Simulation summary

Within RPBE, Ag at the bcc Mo Σ13 (431)[-111] symmetric tilt boundary (one solute atom per 1.01 nm²) (remark: the same calculation in r2SCAN missed its lab check) is found to have an impurity segregation energy from substitutional solution in bulk molybdenum, energetically most favourable site (negative if bound) of -0.73 eV.